Computed values

[r²SCAN+rVV10] BH₃-adsorbed hydroxylated α-Al₂O₃ (0001) surface, 15.3 bridging OH groups/nm², molecular adsorption, coverage 0.73 nm⁻² (remark: not checked against measurements; counts from the monomer, though the vapour can be largely dimers): adsorption energy (negative if bound) = -1.70 eV
[r²SCAN+rVV10] interstitial C at the coincidence interface of Al3Sc(111) with two sheets of graphene, most stable site, one solute atom per 0.87 nm², matched at 3:16 surface cells, rotated by 30°, graphene strained by 1.8% and 1.8% (remark: an idealized interface, with no sites tried inside the graphene): shortest C-Al distance from the solute = 2.05 Å, shortest C-Sc distance from the solute = 2.13 Å, Bader charge of the C solute = -3.22 e, Hirshfeld magnetic moment of the C solute = 0.00 μB, Voronoi volume of the C solute = 9.2 Å³
[PBEsol ΔSCF on r²SCAN+rVV10 geometries] clean surface of InGaZnO₄ in the amorphous phase, C atom (in C6H15O3Si; bonded to 3 H and C; one of 3 alike) of reacted Si(OEt)4 (split into C6H15O3Si (on O and Zn) and C2H5O (on Zn)), θ = 0.86 nm⁻² (remark: its lab check passed, but had no case like this; one small patch, and a learned potential made the glass; other products may be lower): core-level C 1s binding energy (from the vacuum level of the adsorbate-free surface, calibrated to one measured line) = 290.37 eV
[BEEF-vdW on rescaled rev-vdW-DF2 geometries] Ni/Si-terminated NiSi(111) with one Ni atom 1.7 Å below the surface replaced by O, lattice parameters b < a < c, O moves off the lattice site on relaxation (remark: the same calculation in rev-vdW-DF2 missed its lab check on pure metals; metastable, as the impurity lies lower away from the site): substitution energy (O taken from gaseous H2O minus H2, Ni returned to ferromagnetic solid Ni) = 1.01 eV
[r²SCAN+rVV10] OSG network (SiCOH) of composition Si₂₇C₁₈O₄₅H₅₄ with 1.5 silicon atoms per CH3 group, reaction Si-CH3 + H2O → Si-OH + CH4 of one molecule with one Si-CH3 bond, for one representative 1.83 Å Si–C bond, attacked Si coordinated by 3 O and 1 C, leaving C by 3 H and 1 Si, at 108°, 111° and 113° to the breaking bond (remark: the glass is a bond-switching model): zero-point correction to the energy of the molecule beside the bond before it reacts (relative to the free gas and the empty glass) = 0.08 eV, zero-point correction to the transition-state energy (relative to the free gas and the empty glass) = -0.02 eV, zero-point correction to the reaction energy (from the free gas and the empty glass, with the by-product removed to the gas) = 0.03 eV
[HSE06 on r²SCAN geometries] amorphous indium gallium zinc oxide with an atomic ratio of In:Ga:Zn = 2:1:1, Zn atom (bonded to 4 O; 3.60 Å from the defect) at interstitial H (charge -1; as a hydroxyl; nearest metals Ga at 2.4 Å, In at 2.7 Å, In at 2.9 Å, Zn at 2.9 Å and In at 3.1 Å) (remark: such values missed their lab check; a learned potential made the glass; the structure isn't a minimum in HSE06; it may ionize in a larger cell; metals trap two of the electrons, and in HSE06 such forms are almost never as stable as charge +1; includes a lasting rearrangement of the glass): quadrupole coupling C_Q of ⁶⁷Zn = 19.9 MHz
[r²SCAN+rVV10//rev-vdW-DF2] SiH(CH₃)₂(ads) on Ru(0001) (remark: the same calculation in rev-vdW-DF2 missed its lab check): formation energy (against CH4(g), SiH4(g) and H2(g)) = -1.89 eV
[rev-vdW-DF2] HI on Si-terminated tetragonal MoSi₂(112) at an initial Si adatom coverage of 7.3 × 10¹⁴ cm⁻², slab area 1.24 × 10⁻¹⁴ cm² per cell (remark: an adsorbed state may be short-lived; the search may have missed a lower arrangement of the layer): net Bader charge on the adsorbate = -0.18 e, work function change on adsorption = 0.16 eV, highest harmonic wavenumber of the adsorbate = 1016 cm-1
[HISS + transition-state theory with a kT/h prefactor] host O atom near the interface of a-Al₂O₃ on a-InGa₃Zn₂O₈, 6.5 Å into the amorphous InGa3Zn2O8 from interface 2, total charge +1, reaction: O-H → H on another O, sought towards the channel's middle (remark: one path at one site in one model; not checked against measurements): log10 of the zero-point-corrected reverse rate per second (at 125 °C) = 8.8, log10 of the zero-point-corrected reverse rate per second (at 400 °C) = 10.7
[DFT-LDA] monoclinic ZrO₂, space group P21/c, with Si substituted on 6.25% of the cation sublattice, polar-phase (111) in-plane lattice, ε∥ = +2%, this phase in its lowest-energy epitaxial orientation, single quasirandom Zr₃₀Si₂O₆₄ supercell (remark: not checked against measurements): mean static permittivity (at fixed strain) = 20.3, static permittivity normal to the film (at fixed strain, with its long axis at about 55° to the film's normal, its twofold axis at about 55° to the film's normal and the normal within its obtuse angle) = 20.8, mean optical permittivity = 5.35, lowest principal static permittivity (at fixed strain) = 17.1, middle principal static permittivity (at fixed strain) = 21.5, highest principal static permittivity (at fixed strain) = 22.4
[ωB97M-V//ωB97X-D3(BJ)] gaseous Zr(OEt), name: ethoxozirconium: Zr 5s share of the orbital emptied by vertical ionization = 87 %, Zr 4d share of the orbital emptied by vertical ionization = 9 %, share of the orbital emptied by vertical ionization that lies outside the free atoms' occupied shells = 4 %, root-mean-square radius of the orbital emptied by vertical ionization = 2.1 Å
[PBEsol on HSE06 geometries] wurtzite aluminum nitride in P6₃mc, vacancy–vacancy complex (V_{N}–V_{Al}), charge +1, spin 1/2, about C1 symmetry, nucleus: N with 3 Al at 1.79 to 1.82 Å, 3.4 Å from the atom with the most spin (remark: the sign means little, as η is near 1): quadrupole coupling eQVzz/h of ¹⁴N = -0.42 MHz
[HSE06//r²SCAN+rVV10] H-adsorbed InP(110) (θ = 10.9 H/nm², initially adsorbate-free surface), periodic surface cell, 1.47 nm² in area (remark: a rebuilt layer, which a real surface needn't reach; r2SCAN+rVV10 missed its lab check on level shifts): shift of the vacuum level from the unmodified surface (against the potential deep in the slab) = 0.25 eV
[HSE06 hybrid DFT] sinoite (disilicon dinitride oxide), Si vacancy (V_{Si}), charge -3, spin 1/2, about C1 symmetry, nucleus: N with 3 Si at 1.69 to 1.75 Å, 2.79 Å from the atom with the most spin: isotropic ¹⁴N hyperfine coupling a = 2.74 MHz, axial ¹⁴N hyperfine coupling b (A∥ = a + 2b) = 1.61 MHz, quadrupole coupling eQVzz/h of ¹⁴N = -2.17 MHz, field-gradient asymmetry η = 0.04, net spin on the atom (in its Voronoi cell) = 0.025 electrons, net s spin on the atom (in its PAW sphere) = 0.001 electrons
[RPBE//PBE0-D3(BJ)] gas-phase reaction CH3CH(CH3)CH(CH3)CH3 → CH3C(CH3)C(CH3)CH3 + H2 (remark: not checked against measurements): reaction enthalpy at 298 K = 82.6 kJ/mol
[HSE06 ΔSCF on r²SCAN+rVV10 geometries] bare (100)-oriented silicon surface with asymmetric dimers in a primitive (2×2) pattern, Cl atom (bonded to Si of the surface) of reacted Si2Cl6 (split into Cl5Si2 (on Si) and Cl (on Si)), θ = 0.85 nm⁻² (remark: its lab check passed, but had no case like this; other products may be lower): core-level Cl 2p3/2 binding energy (from the vacuum level of the adsorbate-free surface, calibrated to one measured line) = 203.97 eV
[TASK] interstitial H in the near-interface region of the Al₂O₃/Al₀.₂₅Ga₀.₇₅N(0001) system, 2.4 Å into amorphous Al₂O₃ from interface 1, Ga face (0001) of Al₀.₂₅Ga₀.₇₅N against Al₂O₃, bonded to 1 O at charge +1 and to 3 Al at charge -1 (remark: one site in one model; shallow levels aren't counted; its depth differs with its charge): stable charge with the Fermi level at the VBM of Al0.25Ga0.75N = 1 e, stable charge with the Fermi level at the CBM of Al0.25Ga0.75N = -1 e
[r²SCAN+rVV10] antiparallel-stacked bilayer ZrSe₂ (AbC CbA), at 2 GPa vertical pressure, sites listed from the bottom up, capitals for anions (remark: not checked against measurements): energy (enthalpy) relative to AbC AcB stacking = 144.15 meV per unit cell, interlayer spacing between the facing atomic planes = 3.394 Å
[GGA-PBEsol] monoclinic (P21/c) Hf₀.₅Zr₀.₅O₂ with Al on 12.5% and Ce on 6.25% of cation sites and compensating vacancies on 3.12% of O sites, zero stress, one Hf₁₃Zr₁₃Al₄Ce₂O₆₂ special quasirandom structure (SQS) (remark: not checked against measurements): mean optical permittivity = 5.09
[B2GP-PLYP-D3(BJ)//ωB97X-D3(BJ)] the gas-phase dissociative ionization e⁻ + TiCl3 → TiCl2 + Cl⁺ + 2 e⁻ (remark: not checked against measurements): thermochemical threshold energy at 0 K = 17.35 eV
[r²SCAN ΔSCF on r²SCAN+rVV10 geometries] hydroxylated α-cristobalite SiO₂(101) (single silanols, 4.9 OH/nm²), Si atom (in C4H12NOSi; bonded to O, N and C, and to O of the surface) of the adsorbed product of the step O-SiMe2(NMe2)* + N2O → O-SiMe(NMe2)(OMe)* + N2 (earlier: SiMe2(NMe2)2 binds at O-H and loses NMe2 as HNMe2), θ = 0.61 nm⁻² (remark: its lab check passed, but had no case like this; the product may have lower forms): core-level Si 2p3/2 binding energy (from the vacuum level of the adsorbate-free surface, calibrated to one measured line) = 107.71 eV, core-level Si 2p3/2 binding-energy shift (relative to the substrate's own line) = -0.94 eV, initial-state part of the Si 2p3/2 shift (relative to the substrate's own line) = -0.74 eV, final-state (screening) part of the Si 2p3/2 shift (relative to the substrate's own line) = -0.20 eV
[r²SCAN+rVV10] AlN (wurtzite, overall cation-site occupancy: Mg 12.5%, Zr 12.5%, dopants only in every other basal plane), fully relaxed Al₃₆Mg₆Zr₆N₄₈ supercell: mean Born effective charge of N (perpendicular to c) = -2.66 e, mean Born effective charge of N (along c) = -2.79 e
[harmonic transition-state theory on optB88-vdW//rev-vdW-DF2] formation of HfN* and Br* from adsorbed HfNBr on (100)-oriented HfN with Hf/N surface termination (remark: the same calculation in rev-vdW-DF2 missed its lab check on barriers; the program warned about an electronic state): log10 of the forward rate constant in s⁻¹ (200 °C) = 7.0, log10 of the forward rate constant in s⁻¹ (300 °C) = 7.9, log10 of the forward rate constant in s⁻¹ (400 °C) = 8.6, log10 of the backward rate constant in s⁻¹ (300 °C, per site at unit coverages) = 10.7
[r²SCAN-D4/SMD//B3LYP-D4 with no outer waters and a literature proton hydration energy] the aqueous equilibrium [Ge(C6H6O7)(OH)2(H2O)] ⇌ [Ge(C6H5O7)(OH)2(H2O)]⁻ + H⁺, ligand, in any protonation state: citrate (remark: the same calculation in ωB97M-V/SMD missed its lab check; the method's mean absolute error on like measurements is 4.0 log units): pKa at 25 °C = -3.0
[r2SCAN meta-GGA] amorphous In-Ga-Zn oxide (In:Ga:Zn = 2:1:2), O atom (bonded to 2 In and 1 Zn; 3.55 Å from the defect) at an O vacancy holding one H (charge -1; as H on metal; the missing O was bonded to 3 In and 1 Ga; nearest metals Ga at 1.6 Å, In at 2.2 Å, In at 2.4 Å, In at 2.5 Å and Ga at 3.4 Å) (remark: such values missed their lab check; a learned potential made the glass; the structure isn't a minimum in HSE06; it may ionize in a larger cell; metals trap two of the electrons, and in HSE06 such forms are almost never as stable as charge +1): quadrupole coupling C_Q of ¹⁷O = 5.15 MHz, field-gradient asymmetry η = 0.28
[r²SCAN+rVV10//rev-vdW-DF2] adlayer of Cp on Si-terminated IrSi(011) (axes b < a < c), slab area 1.57 × 10⁻¹⁴ cm² per cell (remark: not checked against measurements): mean formation energy per adsorbate (5.1 per nm², against CH4(g) and H2(g)) = 6.07 eV
[HSE06 on r²SCAN geometries] amorphous indium gallium zinc oxide with an atomic ratio of In:Ga:Zn = 1:1:4, Zn atom (neighbours O at 2.02, 2.02, 2.02 and 2.02 Å; nearest metal Zn at 2.83 Å; 4.18 Å from the defect) at interstitial H (charge 0; as H on metal; nearest metals Zn at 1.8 Å, Zn at 1.9 Å, Zn at 2.9 Å, Zn at 2.9 Å and Ga at 3.2 Å) (remark: a learned potential made the glass; the isotropic part lacks core polarization; this form is never the stable one in HSE06): isotropic ⁶⁷Zn hyperfine coupling = -4.8 MHz, principal ⁶⁷Zn hyperfine value (smallest in size) = -4.5 MHz, principal ⁶⁷Zn hyperfine value (middle in size) = -4.8 MHz, principal ⁶⁷Zn hyperfine value (largest in size) = -5.3 MHz
[r2SCAN meta-GGA] HfBe₂ in P6/mmm, cell and coordinates from the r²SCAN meta-GGA (remark: the lattice has imaginary phonons at 295 K in one or more functionals): product ρλ of resistivity and mean free path (constant mean free path, along a) = 10.5 ×10⁻¹⁶ Ω m², product ρλ of resistivity and mean free path (constant mean free path, along c) = 7.02 ×10⁻¹⁶ Ω m², product ρλ of resistivity and mean free path (constant mean free path, from the conductivity's mean over directions) = 9.02 ×10⁻¹⁶ Ω m²
[r²SCAN+rVV10] amorphous ZrO2, reaction Zr-O + NH3 → Zr-NH2 + H-O of one molecule with one Zr-O bond, at one 2.02 Å bond picked for a low transition state, with the attacked Zr bonded to 6 O, and the leaving O to 3 Zr at angles of 130° and 132° to the bond, before the molecule comes (remark: a learned potential made the glass): Bader charge of the attacked Zr = 2.64 e, Bader charge of the leaving O = -1.32 e
[ωB97M-V//ωB97X-D3(BJ)] ZrCl₃(OCH₂CF₃)⁻(g) → ZrCl₃⁻(g) + OCH₂CF₃(g) (remark: not checked against measurements; a ground state's spin is unsure): dissociation energy at 0 K = 4.91 eV
[DD-r²SCAN] monoclinic hafnium oxide in P2₁/c, P substituting for O (P_{O}), 4-coordinate O site, mean O–Hf bond length 2.20 Å, spin-only moments 0 μB (charge +5) and 1 μB (charge +4), charge +5 in a higher-lying local minimum (remark: it has rearranged away from the named sites; one charge is never the lowest (negative U); an unsure charge correction; such values missed their lab check): vertical emission energy if radiative (electron capture at charge +5) = 1.50 eV, vertical photoionization energy (electron release from charge +4) = 6.16 eV
[GGA-PBEsol] cubic diamond (carbon), interstitial H (Hᵢ), in the q = -1 charge state (remark: from a small supercell, whose images affect the defect strongly): distance from H to C (the 2 nearest C) = 1.16 Å, stretching force constant between H and C (the 2 nearest C) = 4.6 eV/Å², distance from H to C (the 3rd to 8th nearest C) = 1.99 Å, stretching force constant between H and C (the 3rd to 8th nearest C) = 4.3 eV/Å²